Calculations on HfVCN [R3m] with MACE-MPA-0 (machine-learned potential) yield a lowest optical phonon at the zone centre (negative if imaginary) of 105.5 cm⁻¹. With WC, we obtain for MnGa2O4 [Fd-3m] (remark: not the ground state) a net moment of 0.7 μB/atom. Calculations on MnVNP [Cc] (+0.8% biaxial strain in the (001) plane) with LDA yield an energy relative to the unstrained cell of 0.995 meV/atom and a mean in-plane stress, positive in tension of 1.923 GPa. Calculations on HfNbZrTiO₈ [I4̄] (+3.6% biaxial strain in the (001) plane, other dimensions held) with PBE yield a mean distance to the nearest neighbour of 1.990 Å, a shortest distance from O to its first shell of neighbours of 1.936 Å and a longest distance from O to its first shell of neighbours of 2.321 Å.